Calculated properties

HSE06+D3(BJ)-ATM run on KBiTi2O6 in Fm-3m, at 2 GPa finished: theoretical minimum direct energy gap = 3.303 eV; vs expt.: K0.5Bi0.5TiO3 (alloy, P4mm) at ambient pressure: optical gap = 3.01 eV (ceramic, direct-gap Tauc plot, UV-visible Tauc plot)
optB88-vdW run on rhombohedral Lu₂O₃ in R3m, #160 finished: theoretical minimum direct energy gap = 2.744 eV; vs expt.: Lu2O3 (cubic, Ia-3): band gap = 5.8 eV
PBE0 run on rhombohedral CdBe₄S₅ in R3m, #160 finished: theoretical minimum direct energy gap = 3.607 eV
HSE06@PBE run on β-NaS, (0001) plane strained biaxially by +1%, remaining dimensions unchanged finished: theoretical minimum direct energy gap = 2.385 eV